A carbon-for-aluminum substitution (CAl) in 2H-aluminum nitride (total magnetic moment 1 μB for q = 0 and 0 μB for q = -1) was studied in hybrid DFT (HSE06) (remark: such barriers missed their lab check, and real ones can be far lower), where its classical electron capture barrier at charge 0 from the configuration coordinate diagram equals 0.00 eV, its electron capture barrier from Marcus theory (initial charge state 0) equals 0.00 eV and its non-radiative hole-capture barrier by Marcus theory, starting from charge state -1 equals 0.91 eV.

An ordered monolayer of the phosphonic acid C12H11O3P (R-PO(OH)2 → RPO3H* + ½ H2, R = biphenyl-4-yl) on bare Al(111) substrate (surface density 3.63 molecules per nm², 1 in each cell) was studied in rev-vdW-DF2 (remark: not checked against measurements), where its work function Φ of the uncoated substrate equals 4.25 eV.

Within hybrid DFT (HSE06), a Si DB with 3 O back-bonds near a nitrided SiO2/Si0.75Ge0.25(110) interface (Si0.75Ge0.25 strained to Si) (6.1 Å into the amorphous SiO2 from interface 1, total charge 0, reaction: Si• + H2O → Si-OH + H) (remark: one path at one site in one model; the bonds that change differ from those named; only one step of a longer route, starting from an intermediate; the products have a lower arrangement; not checked against measurements) is found to have a barrier height for the reverse reaction of 0.88 eV.

a near-interface V_O(H)_2 defect in the Al2O3/4H-SiC(0001) stack (0.8 Å from interface 1 on the amorphous Al2O3 side, Si-face (0001) 4H-SiC/Al2O3 interface) was studied in TASK (remark: one site in one model; one charge is only metastable; the passivant doesn't stay bonded at the defect; the same calculation in HSE06 missed its lab check), where its trap energy E_T − E_V for the +4/+2 transition, with E_V of 4H-SiC equals -0.67 eV and its trap energy E_T − E_V for the +3/+2 transition, with E_V of 4H-SiC equals -1.73 eV.

An O atom (bonded to 1 Ga and 2 Zn; to 2 Ga and 1 Zn without the defect; 3.95 Å from the defect) at an O vacancy (charge +2; the missing O was bonded to 3 Ga; nearest metals Ga at 1.7 Å, Ga at 1.9 Å, Ga at 2.5 Å, Ga at 3.3 Å and Zn at 3.3 Å) in Ga-Zn-O in the amorphous phase (Ga:Zn at. ratio 2:1) was studied in DFT (r2SCAN) (remark: not checked against measurements; a learned potential made the glass; includes a lasting rearrangement of the glass; without the cell's charged background, about 0.2 eV higher per unit of positive charge; with the core hole its sign may differ), where its O 1s XPS binding energy shift (initial-state approximation) referenced to the mean of all O sites in the defect-free film equals -0.43 eV and its initial-state O 1s core-level shift (CLS) from the same atom's binding energy in the pristine structure equals 0.14 eV.

Within RPBE on r2SCAN+rVV10 geometries, one Zr atom on free-standing pristine monolayer 1T-PtSe2 (remark: the same calculation in r2SCAN+rVV10 missed its lab check; at its deepest site the atom has taken the place of one Pt, which it pushed off) is found to have a depth of the deepest binding site below the free-atom energy (positive if bound) of 6.74 eV.

layered hexagonal AlN co-doped with 8.33 cat% Zn and 8.33 cat% Sn, held flat (fully relaxed, single Al40Zn4Sn4N48 SQS) was studied in DFT (PBEsol) (remark: not checked against measurements), where its energy referenced to the wurtzite polymorph equals 230.2 meV per formula unit.

The complex formed by a calcium-for-gallium substitution and a germanium-for-gallium substitution (CaGa–GeGa) in wurtzite gallium nitride in P6_3mc (charge +1, spin 1/2, about C1 symmetry, nucleus: Ge with 4 N at 1.83 to 1.89 Å, part of the defect, 4.92 Å from the atom with the most spin) was studied in hybrid DFT (HSE06) (remark: the isotropic part lacks core polarization), where its a_iso(⁷³Ge) equals 0.11 MHz and its anisotropic ⁷³Ge hyperfine coupling constant b (A∥ = a + 2b) equals -0.02 MHz.

Within DFT (r2SCAN), Be on Si's site in 3C-SiC in F-43m (net spin 1 μB at charge -1 and 0 μB at charge -2) (remark: this method missed its lab check) is found to have a (2−/−) charge transition level above the VBM of 0.90 eV and a (2−/−) charge transition level below the CBM of 0.82 eV. In the lab, SiC (6H, P63mc) shows a defect level above the valence band of 600 meV, or 0.6 eV (for Be, 300 to 1000 K, acceptor, second of two levels, Hall data). In the lab, SiC (phase not stated) shows a defect level above the valence band of 0.62 eV (for Be, acceptor, second of two levels, thermal activation energy at low concentration).

cubic BN (F-43m) with O at 6.25% of the N positions and a dopant density of 5.3 × 10²¹ /cm³ (periodic dopants in charge state q = 0, undoped lattice parameters from r2SCAN, w/o SOC) was studied in TASK on r2SCAN geometries (remark: not checked against measurements), where its doping-induced shift of the lowest level of the split conduction band edge equals -1.133 eV, its lowest-sublevel spectral weight of the split conduction band minimum (CBM) equals 32 %, its E(2nd-lowest split CBM level, doped) − E_CBM(undoped) equals 0.207 eV and its spectral weight carried by the second-lowest level arising from the conduction-band-edge splitting equals 66 %.

Within r2SCAN + T-matrix, a strontium-for-indium substitution (SrIn) in bixbyite indium oxide in Ia-3 (S6 site of the In sublattice, net charge -1) (remark: not checked against measurements; the defect's scattering is probably a little low; a charged defect's resonance can depend on the cell's size) is found to have a lowest resonant phonon-scattering frequency, sharp or broad, from the scattering phase shifts of 1.9 THz.

One N2 molecule in amorphous phase of MgAl2O4 (lowest-energy solute site in one amorphous cell, centred 2.42 Å from the nearest atom of the solute-free host, minimum solute–host separation r(N–Al) = 1.97 Å) was studied in r2SCAN on r2SCAN+rVV10 geometries (remark: not checked against measurements; a learned potential made the glass; the gas is partly an ion, which semilocal DFT favours), where its gas insertion energy E_ins (w.r.t. the free gas, negative for binding) equals 2.19 eV.

Mo(100) slab, initially bare, with Br surface coverage of 5.1 atoms per square nanometre (0.79 nm² surface cell) was studied in r2SCAN+rVV10 (remark: from a provisional projection; r2SCAN+rVV10's magnetism here may be an artefact), where its mean Br-Mo ICOHP for added Br bonded to 4 Mo equals -1.27 eV and its ICOBI_avg (Br–Mo) for added Br with 4 Br–Mo bonds equals 0.21.

The reaction NH3(g) → N(surface) + 3/2 H2(g) on nitrogen-modified NiSi(010) (initially bare, 3.5 adsorbed N/nm², Pnma indexing with b as the smallest lattice constant) (1.13 nm² surface cell) was studied in r2SCAN+rVV10 (remark: not checked against measurements; a rebuilt layer, which a real surface needn't reach; the starting surface has a lower form), where its mean reaction energy between zero coverage and this coverage equals -0.24 eV.

the reaction Al(N(CH3)2)I* → Al(N(CH3)2)* + I* on Al/Cu-terminated θ-CuAl2(101) was studied in rev-vdW-DF2 (remark: the surface itself rearranges), where its stretched Al-I bond length in the TS geometry (bond breaking) equals 3.17 Å, its magnitude of the imaginary frequency at the transition state in the rigid-slab approximation equals 29 cm^-1, its total net Bader charge of the adsorbed species in the TS geometry equals -0.48 e and its ZPE difference between transition state and initial state equals -0.02 eV.

The band of the symmetric Si-N stretch of NH bonded to two Si (mixed with the motion of the slab's own bonds; bend of SiH bonded to two Cl and N; one mode per cell) at the reacting site after the step N-H* + SiHCl3 → N-SiHCl2* + HCl on (0001) face of beta-Si3N4 carrying 6.0 NH2 sites and 6.0 NH sites per nm² (cell area 1.5 nm²) was studied in rev-vdW-DF2 (remark: the product may have lower forms), where its bond length averaged over the stretching bonds equals 1.735 Å.

the breaking of the Si-N bond in a cluster model of SiBN, SiF3-NHBH2, on reaction with F⁻ in the aqueous phase (3 additional explicit H₂O, etchant at 1 mol L⁻¹, associative reaction path) was studied in ωB97M-V/SMD//B3LYP-D4 (remark: this method missed its lab check; ωB97M-V's Si-N barriers are far below those from measured etch rates), where its ΔG‡(25 °C, largest rise from reactants or any earlier minimum) equals 76.3 kJ/mol, its decadic logarithm of the Eyring–Polanyi rate per bond in s⁻¹ at 25 °C with etchant at 1 mol dm⁻³ equals -0.6 and its log10 k_Eyring (second order, per bond, k in L mol⁻¹ s⁻¹, dilute limit, 25 °C) equals 4.9.

The reaction S-S + H2 → S-H + H-S of one molecule with one S-S bond in amorphous phase of GeS2 (at one 2.06 Å bond picked for a low transition state, for a low product and as typical, with the attacked S bonded to 1 S and 1 Ge, and the leaving S to 1 S and 1 Ge at an angle of 101° to the bond, at the transition state) was studied in r2SCAN+rVV10 (remark: a learned potential made the glass; other bonds change too), where its Bader effective charge of the S being attacked equals -0.22 e, its net Bader charge on the departing S equals -0.69 e, its AIM charge on the attacking hydrogen atom from the reactant molecule equals -0.14 e and its net Bader charge on the transferring H equals 0.16 e.

The complex formed by a gallium-for-silicon substitution and a copper interstitial defect (Ga(Si)–Cu(i)) in α-quartz silica (charge 0, atom: O with 1 Si at 1.61 Å, 1 Ga at 1.87 Å and 1 Cu at 2.01 Å, 1.9 Å from the defect) was studied in r2SCAN ΔSCF (remark: such values missed their lab check), where its O 1s core-electron binding energy shift (ΔCEBE) relative to the pristine lattice equals -0.74 eV, its initial-state term of ΔE_B(O 1s) (defective minus perfect crystal) equals -0.10 eV and its final-state relaxation contribution to the O 1s BE shift from the perfect-lattice value equals -0.64 eV.

aqueous-phase Ga–O bond scission by HF + H3O⁺ in the Ga2O3 model cluster GaCl2(H2O)-OGa(OH)2(H2O) (extra explicit H2O: 3, etchant: 1 mol/L, preassociated, pathway: metal binds incoming ligand first) was studied in LC-ωPBE-D3(BJ)/SMD//B3LYP-D4 (remark: this method missed its lab check; rough, as its top isn't a saddle; the metal has fewer neighbors than in many solids, so may react far more easily than its film; the metal may hold too few waters; ωB97M-V's barriers on metals are below measured ones; forms with a further bridge, which can be much lower, were left out), where its ΔG‡(25 °C, largest rise from reactants or any earlier minimum) equals 25.9 kJ/mol and its log10 of the pseudo-first-order Eyring rate constant per bond in s⁻¹ at 25 °C and 1 mol/L preassociated etchant equals 8.3.

gaseous HCOCl (name: formyl chloride) was studied in binary-encounter-Bethe (BEB) theory on G0W0 levels//ωB97X-D3(BJ) (remark: not checked against measurements), where its Maxwellian EII rate coefficient at kT_e = 2 eV equals 7.7e-17 m³/s, its Maxwellian EII rate coefficient at kT_e = 3 eV equals 8.4e-16 m³/s, its Maxwellian EII rate coefficient at kT_e = 5 eV equals 6.7e-15 m³/s and its Maxwellian EII rate coefficient at kT_e = 10 eV equals 4e-14 m³/s.

Ru on Zr's site in PbZrO3 in Pbam was studied in hybrid DFT (HSE06) (remark: less sure for a partly filled d or f shell; a charge may not be stable; the host's gap is unsure), where its (2+/3+) charge transition level above the VBM equals 0.05 eV, its (2+/3+) charge transition level below the CBM equals 3.87 eV, its (+/2+) charge transition level above the VBM equals 0.28 eV and its (+/2+) charge transition level below the CBM equals 3.64 eV.

Within r2SCAN+rVV10//rev-vdW-DF2, the AlI–Cl bond-breaking step AlClI* → AlI* + Cl* on Al-terminated D023-ZrAl3(110) (remark: the same calculation in rev-vdW-DF2 missed its lab check) is found to have an activation energy (E_a) relative to the adsorbed reactant state of 0.36 eV.

A Si atom (bonded to 2 Si at 2.33 Å and 2 Ge at 2.38 to 2.39 Å; 2.7 Å from the defect's centre; 7.8 Å into the Si0.5Ge0.5 from the interface) at interstitial H (charge -1; 7.5 Å into the Si0.5Ge0.5 from the interface) in a stack of Si0.5Ge0.5 biaxially strained to match the underlying Si(001) substrate was studied in r2SCAN ΔSCF on HSE06 geometries (remark: atoms' shifts narrowly missed their lab check; one small model of the interface; the frozen core made Si's shifts 12% too large in test molecules), where its Si 2p binding energy shift referenced to the average in the interior of defect-free Si0.5Ge0.5 equals -0.41 eV.